Computed values

Within r²SCAN, LaHf2Ni (space group P4/mmm) (remark: without LO-TO splitting) is found to have a highest-frequency Γ mode without LO–TO splitting of 142 cm-1.
SrSnCl6 (space group Fm-3m) was studied in r²SCAN (remark: without LO-TO splitting), where its highest-frequency Γ mode without LO–TO splitting equals 334 cm-1.